Simulation summary

According to a search for surface states (r2SCAN), SrPbGeO4 [P212121] has a theoretical extension of empty surface states into the gap from the conduction band edge of 0.00 eV, a theoretical extension of filled surface states into the gap from the valence band edge of 0.46 eV and a theoretical total extent of surface states into the band gap of 0.47 eV.